Calculated properties

We ran LDA+U+SOC on ScGdO2 [No. 166] and found that its largest atomic spin magnetic moment is 6.814 μB and its magnitude of the largest atomic orbital magnetic moment is 0.015 μB.
We ran PET-OMAD-S (machine-learned potential) on MgCd3S4 [P-43m] and found that its longitudinal sound velocity v_l (polycrystalline) is 4.401 km/s, its transverse sound velocity v_t of the polycrystalline aggregate is 2.013 km/s and its Debye characteristic temperature from elastic data is 233.7 K.
We ran r²SCAN on Co5FeTe6 [No. 148] and found that its density of electronic states g(E) within roughly 0.4 eV on either side of the Fermi level is 0.802 states/eV per atom, its maximum zone-centre vibrational frequency of the computational cell is 229.5 cm^-1 and its formation energy referenced to the P63/mmc phases of CoTe and FeTe is 42.73 meV atom⁻¹.
When TiZrSr2O6 [No. 12] is calculated with GGA-PBEsol, the Debye characteristic temperature from elastic data is 498.4 K.
We ran r²SCAN on Al2PBi [No. 122] and found that its harmonic mean of the directional hole effective masses is 0.255 m₀.
Measurements on unstrained SiC (cubic, F-43m) find a smallest direct gap of 6.0 eV (300 K). When 2H-SiC [P63mc] (+3% shear strain between [1-100] and [11-20]) is calculated with DD-r2SCANH, the calculated minimum direct band gap is 5.337 eV.
When wurtzite GaAs [P63mc] (+4.5% shear strain between [0001] and [11-20]) is calculated with r²SCAN, the E(ε) − E(0) is 5.519 meV atom⁻¹ and the shear stress τ is 1.724 GPa.
We ran HSE06 on GaCu4Hf [No. 216] (remark: without LO-TO splitting) and found that its maximum zone-center phonon frequency (no LO-TO splitting) is 332 cm^-1.
When AuNiNb6 [No. 200] is calculated with rSCAN, the atomic volume is 17 Å³ per atom.
When Cs4AgAuPAs [Cm] is calculated with PET-MAD-S 1.6 (machine-learned potential), the arithmetic mean of the Voigt and Reuss shear moduli is 8.43 GPa, the VRH Young's modulus is 21.93 GPa, the maximum zone-centre vibrational frequency of the computational cell is 285.6 cm^-1, the formation energy referenced to the Amm2 phases of Cs4Ag2PAs and Cs4Au2PAs is -3.760 meV atom⁻¹, the isotropic Poisson ratio (VRH) is 0.301 and the longitudinal sound velocity v_l (polycrystalline) is 2.327 km/s.
When CsRb2KF4 [Imm2] is calculated with r²SCAN, the lowest zone-centre optic mode frequency (negative when imaginary) is -58.06 cm^-1, the mean clamped-ion dielectric constant is 2.071 and the zero-frequency electronic refractive index (directional average) is 1.439.
We ran GAM on ordered FrBr0.75I0.25 [No. 65] and found that its m_e* is 0.32 m₀.
We ran r²SCAN on SrTiF6 [R-3] and found that its ΔE_f is -3.9 eV/atom.
We ran MACE-MPA-0 (machine-learned potential) on RhNiAl2 [Cm] and found that its lowest zone-centre optic mode frequency (negative when imaginary) is 127.5 cm^-1.
We ran r²SCAN on GaPt5 [No. 2] and found that its density of electronic states g(E) within roughly 0.4 eV on either side of the Fermi level is 0.822 states/eV per atom and its maximum zone-centre vibrational frequency of the computational cell is 188.6 cm^-1.
When YAlN2 [I-42d] is calculated with HSE06, the calculated minimum direct band gap is 4.139 eV.
When Ag3CuSi2Se6 [No. 1] (at 0.5 GPa) is calculated with TASK, the calculated minimum direct band gap is 1.713 eV.
When Mg2CdHgZn2Te6 [P2] (-1.2% biaxial strain in the (001) plane) is calculated with HSE06, the calculated minimum direct band gap is 1.271 eV, the E(ε) − E(0) is 2.256 meV atom⁻¹ and the avg. in-plane stress (+ = tension) is -1.050 GPa.
We ran HSE06+BSE on PbBiO2F [P21/m] (-1.5% uniaxial strain along [001]) and found that its index of refraction at 589 nm (excitons included) is 2.427.
When PdRb2Te2 [No. 71] is calculated with SG4, the atomic volume is 34 Å³ per atom.
When Mg2GeSiN4 [No. 82] is calculated with MACE-MPA-0+D3(BJ) (machine-learned potential), the elastic stiffness coefficient c44 is 163.9 GPa, the isotropic Poisson ratio (VRH) is 0.268, the longitudinal sound velocity v_l (polycrystalline) is 8.672 km/s, the transverse sound velocity v_t of the polycrystalline aggregate is 4.882 km/s and the Debye characteristic temperature from elastic data is 723.2 K.
When TiHf3CN3 [No. 123] is calculated with GGA-PBEsol, the ρ(300 K) is 16 micro-ohm cm.
In experiments on Cu3N (Pm-3m), the formation enthalpy is 74.4 kJ/mol (D0_9, 298.15 K). When anti-ReO3 Cu3N is calculated with GGA-PBEsol, the ΔE_f is 0.3 eV/atom.
We ran r²SCAN on CsRbHOBr [Cm] and found that its atomic volume is 29 Å³ per atom.
We ran PET-MAD-S 1.6 (machine-learned potential) on ordered InSe0.5S0.5 [No. 31] and found that its lowest zone-centre optic mode frequency (negative when imaginary) is 37.65 cm^-1, its mean phonon thermal conductivity κ_ph at a temperature of 300 K is 5.159 W/mK and its average lattice thermal conductivity of the isotopically pure crystal at 300 K is 5.201 W/mK.
When PtCo4Ti [No. 216] is calculated with LDA (remark: doubtful: it includes the strain energy of another functional's geometry), the ΔE_f is -0.3 eV/atom.
As measured, GaLaO3 (distorted perovskite, Pnma) has a static permittivity of 25. We ran GGA-PBEsol on rhombohedral GaLaO3 [No. 167] and found that its static dielectric constant is 34.
When SnCu3Ca2 [No. 166] is calculated with r²SCAN, the e-ph resistivity at 300 K (I ∥ ab) is 24.66 micro-ohm cm, the ρ_ph(300 K) along c is 16.25 micro-ohm cm, the λ is 0.407 and the electronic mean free path at T = 300 K is 7.477 nm.
When Cd3PbSe4 [No. 8] is calculated with r2SCANh, the calculated band gap is 1.8 eV.
When SnAlAgS4 [No. 82] (+0.8% biaxial strain in the (001) plane) is calculated with r²SCAN, the lowest zone-centre optic mode frequency (negative when imaginary) is 57.30 cm^-1, the mean clamped-ion dielectric constant is 5.612, the zero-frequency electronic refractive index (directional average) is 2.369 and the signed birefringence (n_ε − n_ω) is -0.052.
We ran optPBE-vdW on PdGeTe4 [No. 10] and found that its lowest zone-centre optic mode frequency (negative when imaginary) is 58.42 cm^-1.
We ran GGA-PBEsol on GaAu2Hf [No. 123] (remark: without LO-TO splitting) and found that its maximum zone-center phonon frequency (no LO-TO splitting) is 145 cm^-1.